Within HSE06 ΔSCF on r²SCAN+rVV10 geometries, a surface Zn atom (bonded to 3 F and O, and to Cl of the adsorbate; 1.3 Å below the adsorbate-free surface's top heavy atom) beside reacted TaCl5 (split into Cl4Ta (on F, O and Zn) and Cl (on Zn)) on fluorinated ZnO(10-10) surface of wurtzite, 11.9 F per nm² (0.75 nm⁻² coverage) (remark: its lab check passed, but had no case like this; the surface is metastable, as it has a lower form; other products may be lower) is found to have a zinc 2p3/2 core-electron binding energy shift (ΔCEBE) from the same level in the substrate of 0.63 eV.